| formula | symmetry | system | theory | remark | result | observed |
|---|---|---|---|---|---|---|
| Sn2OF5 | C2/m | Se substituting for O, 1 in 4 | r²SCAN | - | calculated widest gap near the Fermi level 2.580 eV; calculated gap between filled and empty levels 2.580 eV | - |
| rhombohedral LuY2FeCo8 | R3m, No. 160 | - | PBEsol | - | volume 13.7 Å³/atom | - |
| orthorhombic Al8P5Sb3 | Amm2, No. 38 | neutral missing Sb atom (v_Sb) (site 1 of 2), 32-atom supercell, referenced to the pure elements | PET-OMat-S (machine-learned potential) | - | formation energy 2.59 eV | - |
| Ca2LaZn3 | P4/mmm | (101) surface, 10.3 Å film | WC | - | density of states within about 0.2 eV of the Fermi level 0.834 states/eV per atom | - |
| monoclinic K2Ti2O5 (potassium dititanate) | C2/m, No. 12 | - | HSE06 | - | lattice constant a 11.36 Å; lattice constant b 3.775 Å; lattice constant c 6.661 Å; density 2.993 g/cm³; mean distance to the nearest neighbour 2.007 Å; β of the conventional cell 99.56 ° | - |
| layered perovskite strontium orthotitanate | - | Gd at the Ti position (Gd_Ti), substituted fraction x = 1/5 | GAM | - | net spin moment of the cell 6 μB; largest spin moment on one atom 6.628 μB | - |
| L12 TiCo3(3 1 1) slab | - | film thickness 5.3 Å | PBEsol | - | surface energy 3.02 J/m2 | - |
| wurtzite cadmium(II) oxide(11-20) slab | - | film thickness 9.1 Å | r²SCAN | - | calculated smallest direct gap 0.884 eV | bulk CdO (Fm-3m): smallest direct gap = 2.3 eV (approximate) |
| monoclinic LaNi2GeN | C2/c, No. 15 | neutral missing Ge atom (v_Ge), 30-atom supercell, referenced to the pure elements | PBEsol | - | formation energy 2.98 eV | - |
| Ti4RuPd | P4/mmm | (101) surface, 11.7 Å film | MVS | - | density of states within about 0.2 eV of the Fermi level 0.848 states/eV per atom | - |
| SrHOBr | C2/m | (010) surface, 6.4 Å film | HSE06 | - | calculated band gap 5.25 eV | - |
| orthorhombic Sr5Pb3F | Fmmm, No. 69 | P at the F position (P_F), substituted fraction x = 1/4 | r2SCAN+rVV10 | doubtful: a label or description may not fit the structure that was computed | density of states within about 0.4 eV of the Fermi level 0.510 states/eV per atom | - |
| tetragonal FeCo2PdNi4 | P-4m2, No. 115 | neutral Ni-on-Fe antisite defect (Ni_Fe), periodic cell with 32 atoms | PBEsol | - | density of states within about 0.4 eV of the Fermi level 1.187 states/eV per atom; spin polarisation near the Fermi level -60.24 %; net spin moment of the cell 33.65 μB; largest spin moment on one atom 2.669 μB | - |
| rhombohedral Mg2Zn3STe4 | R3m, No. 160 | - | PET-OMat-S+D3(BJ) (machine-learned potential) | - | lowest optical phonon at the zone centre (negative if imaginary) 24.60 cm⁻¹ | - |
| rhombohedral Mg2Zn5S7 | R3m, No. 160 | neutral missing Zn atom (v_Zn) (site 1 of 5), periodic cell with 42 atoms | M05-2X | doubtful: the moment doesn't fit the electron count, so bands are partly filled on this k-mesh | calculated widest gap near the Fermi level 3.102 eV; calculated gap between filled and empty levels 0.000 eV; net spin moment of the cell 1 μB; largest spin moment on one atom 0.216 μB | - |
| monoclinic Mo2Mn2CrFe | C2/m, No. 12 | - | PBEsol | - | density of states within about 0.4 eV of the Fermi level 1.272 states/eV per atom; energy of mixing from Mo2Cr3Fe and Mo2Mn3Fe in the R-3m structure -9.584 meV/atom | - |
| orthorhombic Ca2Zn4InGa3 | C222, No. 21 | - | HSE06 | - | density of states within about 0.4 eV of the Fermi level 0.295 states/eV per atom | - |
| rhombohedral Ag2Cu3Al2 | R3m, No. 160 | neutral missing Ag atom (v_Ag) (next to 9 Ag and 3 Cu), periodic cell with 28 atoms | PBEsol | - | density of states within about 0.4 eV of the Fermi level 0.319 states/eV per atom | - |
| V2GeO6 | C2/m | (100) surface, 6.9 Å film | r²SCAN | - | net magnetic moment 0.22 μB/atom | - |
| NbWS3Se | - | Bi at the Se position (Bi_Se) in a sheet, substituted fraction x = 1/6 | r²SCAN | - | lattice constant a 3.295 Å; lattice constant b 5.707 Å; height between the outermost atoms 3.842 Å; mean distance from the doped site to its 3 nearest neighbours 2.960 Å; change in area per atom -1.032 % | - |
| CoPtCuAl5 | - | (110)-oriented slab, t ≈ 8 Å, outermost Al atoms replaced with In | HSE06 | - | density of states within about 0.2 eV of the Fermi level 0.325 states/eV per atom | - |
| orthorhombic AgCo2NiF8 | Cmmm, No. 65 | - | PBEsol | not the ground state; without LO-TO splitting | highest zone-center phonon frequency 464 cm-1 | - |
| trigonal Pt7Cu2 | P-31m, No. 162 | - | PET-OMAD-S (machine-learned potential) | - | bulk modulus 242 GPa | - |
| Ru2CoNi2Al5 | P4/mmm | (110) surface, 6.2 Å film | HSE06 | - | calculated band gap 0.00 eV | - |
| tetragonal CaRhSi | P4/nmm, No. 129 | - | PBEsol | without LO-TO splitting | highest zone-center phonon frequency 355 cm-1 | - |
| orthorhombic La3Cu | Imm2, No. 44 | - | PET-MAD-S 1.6 (machine-learned potential) | - | volume 29.3 Å³/atom | - |
| orthorhombic perovskite scandium aluminate | - | Hf at the Al position (Hf_Al), substituted fraction x = 1/8 | PBEsol | - | net spin moment of the cell 1 μB | - |
| rhombohedral Cs5CuAs2(10-10) slab | R-3m, No. 166 | film thickness 5.3 Å | r²SCAN | - | electron affinity 1.44 eV | - |
| tetragonal Sr2Cu4ZnSi3 | P-4m2, No. 115 | neutral Sr self-interstitial (Sr_i), 30-atom supercell, referenced to the pure elements | r²SCAN | - | formation energy 4.21 eV | - |
| tetragonal KTlTe2 | I4/mcm, No. 140 | Sb at the Te position (Sb_Te), substituted fraction x = 1/16 | optPBE-vdW | - | calculated gap between filled and empty levels 0.059 eV | - |
| Ru3CoRh2Al6 | Cmmm | - | HSE06 | - | density of states within about 0.4 eV of the Fermi level 0.273 states/eV per atom | - |
| monoclinic MgPb4S2Se3 | Cm, No. 8 | In at the Pb position (In_Pb) (site 4 of 4), substituted fraction x = 1/12 | LDA | doubtful: it includes the strain energy of another functional's geometry | substitution energy 0.38 eV | - |